Computed values

[MACE-MPA-0+D3(BJ) (machine-learned potential)] ZrS2I2 (C2/m) (remark: without LO-TO splitting): highest optical phonon frequency at Γ = 522 cm⁻¹